Calculated properties

| Formula | Symmetry | Case | Functional | Hole deformation potential [eV] |
|---|---|---|---|---|
| monoclinic Ca2Ni3O8 | C2/m | temperature: 600, bands: hse06, carriers: holes, doping: 19 | strained cells' levels (r2SCAN, without spin-orbit coupling) | 1.2 |
| tetragonal AgCuO2 | I4_1/a | temperature: 600, bands: hse06, carriers: holes, doping: 19 | strained cells' levels (r2SCAN, without spin-orbit coupling) | 3.6 |
| rhombohedral ordered Sn0.5Ge0.5Se | R3m | temperature: 900, bands: hse06, carriers: holes, doping: 19 | strained cells' levels (r2SCAN, without spin-orbit coupling) | 3.8 |
| rhombohedral BiGeTe3 | R-3 | temperature: 600, bands: hse06, carriers: holes, doping: 19 | strained cells' levels (r2SCAN, without spin-orbit coupling) | 2.6 |
| tetragonal NaIn5Te8 | I-4m2 | temperature: 600, bands: hse06, carriers: holes, doping: 19 | strained cells' levels (r2SCAN, without spin-orbit coupling) | 1.6 |
| tetragonal Cu2HgTiSe4 | P-42m | temperature: 600, bands: hse06, carriers: holes, doping: 19 | strained cells' levels (r2SCAN, without spin-orbit coupling) | 1.0 |
| OsMo2Te4 | P-1 | temperature: 600, bands: hse06, carriers: holes, doping: 19 | strained cells' levels (r2SCAN, without spin-orbit coupling) | 2.3 |
| hexagonal gallium(III) nitride | - | - | strained cells' levels (r2SCAN, without spin-orbit coupling) | 2.2 |